DFT results

Q: What does DFT-PBE give for NaCl-type iron mononitride (remark: not the ground state; doubtful)?
A: The density is 7.029 g/cm³, the mean distance to the nearest neighbour is 2.021 Å, the lattice constant a is 4.042 Å and the mean distance from the Fe site to its 6 nearest neighbours is 2.021 Å.

When unstrained Li3N (P6/mmm) is measured, the band gap is 2.2 eV (300 K).
Task: estimate the DFT-PBE result for beta-Li3N in P63/mmc (+2.25% biaxial strain in the (10-10) plane).
Answer: calculated band gap 1.18 eV

Task: estimate the HSEsol result for MgMnTe2 in #31 (remark: not the ground state).
Answer: largest spin moment on one atom 4.508 μB

Q: What does DFT (LDA) give for HFeO2 in Pmn21 (+2.25% shear strain between [100] and [001])?
A: The mean distance to the nearest neighbour is 1.367 Å, the shortest distance from Fe to its first shell of neighbours is 1.888 Å and the longest distance from Fe to its first shell of neighbours is 1.903 Å.

Q: What does DFT-PBE give for InGa2P3 in #146 (P = 1.5 GPa)?
A: The calculated band gap is 0.90 eV.

Task: estimate the PBE+U result for CaCr2Ga2O7 in #15.
Answer: energy of formation -2.33 eV/atom

Task: estimate the PET-MAD-S 1.6+D3(BJ) (machine-learned potential) result for ordered Sn0.5Si0.5C in #156 (-1% uniaxial deformation along [0001]).
Answer: volume 13.0 Å³/atom

Task: estimate the PET-OMAD-S (machine-learned potential) result for SnPbGeSi in #25.
Answer: volume 29.1 Å³/atom

Q: What does PBE+D3(BJ) give for LiOH (lithium hydroxide) in #129 (+1% (001) biaxial strain)?
A: The strain normal to the (001) plane is -1.187 %.

Q: What does TPSS give for BaCo2As2 in #139 (P = 20 GPa)?
A: The volume is 16.2 Å³/atom.

Task: estimate the SCAN result for a nanosheet of ordered WTe0.75S1.25 (remark: doubtful).
Answer: work function 5.20 eV

Q: What does DFT (LDA) give for ScGe2SbTe5 in #156?
A: The calculated band gap is 0.27 eV.

Task: estimate the WC result for PbSiO4 in #4 (remark: doubtful: it includes the strain energy of another functional's geometry).
Answer: energy of formation -1.68 eV/atom

Task: estimate the MACE-MPA-0+D3(BJ) (machine-learned potential) result for MnBi2Se2Te2 in R3m (-1% biaxial strain in the (0001) plane).
Answer: volume 27.9 Å³/atom

Experimentally, unstrained MnAu2 (CaC2 type, I4/mmm) has an ordered moment of 3 μB (for Mn).
Task: estimate the AM05 result for MnAu2 in #139 (-1.5% (001) biaxial strain).
Answer: density of states within about 0.2 eV of the Fermi level 0.308 states/eV per atom, mean Fermi velocity 8.131 10⁵ m/s, spin polarisation near the Fermi level -1.39 %, largest spin moment on one atom 3.736 μB, energy relative to the unstrained cell 3.641 meV/atom and mean in-plane stress, positive in tension -2.366 GPa

Task: estimate the PBE0@PBE result for K2MgHfO4 in #12 (+2% uniaxial deformation along [001], cell otherwise fixed).
Answer: calculated band gap 6.40 eV